DFT results

According to r²SCAN+D3(BJ), a neutral Se vacancy in Bi4SeS2 in No. 166 (28 atoms per supercell, pure elements as reference) has a formation enthalpy of 2.48 eV.

According to r²SCAN, the (101) surface of Mg3Au2In in P4/mmm (6.3 Å film) has a work function of 3.94 eV.

According to GGA-PBEsol, ordered Mg0.25Cd0.125Hg0.625Se0.25Te0.75 in No. 1 (remark: doubtful: it relaxed to a cell whose proportions differ from the given one's by over 8%) has a calculated energy gap of 0.00 eV.

At the GGA-PBEsol level, a neutral Ni vacancy in Rh2NiAl4 in No. 166 (28 atoms per supercell, pure elements as reference) shows a formation enthalpy of 1.61 eV.

At the HSE level, TiMo2TaSi4 in No. 25 shows a D(E) averaged from about 0.4 eV below to about 0.4 eV above E_F of 0.353 states/eV per atom.

At the PET-MAD-S 1.6 (machine-learned potential) level, Zr3Pd2Al in P4/mmm (remark: doubtful: it relaxed to a cell whose proportions differ from the given one's by over 8%) shows a G_VRH of 27.91 GPa, a Hill-averaged Young's modulus of 77.47 GPa, a c11 of 122.2 GPa, a c12 of 101.4 GPa, a c13 of 114.9 GPa and a c33 of 156.8 GPa.

According to DFT-LDA, alpha-ZrI2 in P21/m (remark: doubtful: the gap is so narrow that the bands may be inverted) has a harmonic average of the effective mass of holes over crystal directions of 0.692 mₑ.

At the HSE level, a (101)-oriented surface of MoIr3Al2 in No. 123 (13.8 Å slab) shows a work function of 4.08 eV.

According to GGA-PBEsol, CuAuB2S4 in No. 1 has a bulk elastic modulus of 69 GPa.

According to r²SCAN-L, Cd on the Al site (site 2 of 7) in MoAl4 in No. 1 (on 1 of 24 sublattice sites) has a D(E) averaged from about 0.4 eV below to about 0.4 eV above E_F of 0.401 states/eV per atom.

According to r²SCAN+SOC, a (110)-oriented surface of Y3Au2Zn3 in No. 63 (8.1 Å slab) (remark: doubtful: it includes the strain energy of another functional's geometry) has a specific surface energy of 1.36 J/m².

At the OFR2 level, Ca4Zr3TaN8 in R-3m shows a D(E) averaged from about 0.4 eV below to about 0.4 eV above E_F of 0.135 states/eV per atom.

According to optB88-vdW, a neutral Au vacancy in ZrAuInSn in No. 47 (supercell size: 32 atoms) has a D(E) averaged from about 0.4 eV below to about 0.4 eV above E_F of 0.430 states/eV per atom.

According to HSE, AgCu3Au4Sn4 in No. 12 has a calculated energy gap of 0.00 eV.

According to HSE, Nb2Ni7 in No. 12 (remark: doubtful: this method may have relaxed the cell to another structure than the given one) has a D(E) averaged from about 0.4 eV below to about 0.4 eV above E_F of 0.489 states/eV per atom.

At the GGA-PBEsol level, HgGeS in P3m1 shows an E_f of -0.13 eV/atom.